With TM, we obtain for a (001) slab of TiV (P4/nmm) (6.4-Å-thick slab) (remark: doubtful: the cell isn't fully relaxed) an average DOS within approximately ±0.2 eV of the Fermi level of 1.216 states/eV per atom.